a-HfO2 (6.7 OH/nm²), surface Hf atom (bonded to 7 O; 2.6 Å below the adsorbate-free surface's top heavy atom) beside intact adsorbed Ta(NMe2)5, surface coverage 0.84 nm⁻² / r2SCAN on r2SCAN+rVV10 geometries (remark: one small patch, and a learned potential made the glass; a bond of the surface opens) / Bader charge of Hf (ground state): 2.65 e / Bader charge of Hf (with the core hole, counting its charge): 2.80 e